DFT results

reaction SiHI2* → SiHI* + I* on Si-terminated ZrSi2(021) (axes c < a < b) by rev-vdW-DF2 => length of the breaking I-Si bond in the transition state 3.03 Å, ν_imag of the transition state (magnitude, slab frozen) 19 cm-1, q_Bader(ads) at the TS -0.67 e, zero-point energy contribution to the forward activation barrier -0.03 eV
surface decomposition of SiH2I2* to SiH2I* + I* on the Si termination of NiSi2(111) by rev-vdW-DF2 => length of the breaking I-Si bond in the transition state 2.54 Å, ν_imag of the transition state (magnitude, slab frozen) 100 cm-1, q_Bader(ads) at the TS -0.12 e, zero-point energy contribution to the forward activation barrier -0.03 eV
cyclo[CH(SiI)CHCHCHCH]* to cyclo[CH(Si)CHCHCHCH]* + I* over Ni-terminated δ-Ni2Si(100) (axes b < a < c) by rev-vdW-DF2 => length of the breaking I-Si bond in the transition state 3.04 Å, ν_imag of the transition state (magnitude, slab frozen) 40 cm-1, q_Bader(ads) at the TS -0.13 e, zero-point energy contribution to the forward activation barrier 0.00 eV
reaction cyclo[CH(SiI)CHCHCHCH]* → cyclo[CH(Si)CHCHCHCH]* + I* on Si-terminated TiSi(210) (axes b < c < a) by rev-vdW-DF2 => length of the breaking I-Si bond in the transition state 4.35 Å, ν_imag of the transition state (magnitude, slab frozen) 30 cm-1, q_Bader(ads) at the TS -1.72 e, zero-point energy contribution to the forward activation barrier -0.04 eV
the reaction cyclo[CH(SiI)CHCHCHCH]* → cyclo[CH(Si)CHCHCHCH]* + I* on Si-terminated MnP-type RhSi(011) (axes b < a < c) by rev-vdW-DF2 (remark: the saddle has no imaginary mode on a rigid slab) => length of the breaking I-Si bond in the transition state 4.01 Å, q_Bader(ads) at the TS -0.76 e, zero-point energy contribution to the forward activation barrier -0.02 eV
dissociation of surface-bound cyclo[CH(SiI)CHCHCHCH] into cyclo[CH(Si)CHCHCHCH]* and I* on Mo3Si(110) terminated by Si by rev-vdW-DF2 => length of the breaking I-Si bond in the transition state 2.96 Å, ν_imag of the transition state (magnitude, slab frozen) 78 cm-1, q_Bader(ads) at the TS -0.26 e, zero-point energy contribution to the forward activation barrier 0.03 eV
reaction cyclo[CH(SiI3)CHCHCHCH]* → cyclo[CH(SiI2)CHCHCHCH]* + I* on Si-terminated C49-TiSi2(021) (axes a < c < b) by rev-vdW-DF2 => length of the breaking I-Si bond in the transition state 2.94 Å, ν_imag of the transition state (magnitude, slab frozen) 27 cm-1, q_Bader(ads) at the TS -1.30 e, zero-point energy contribution to the forward activation barrier -0.03 eV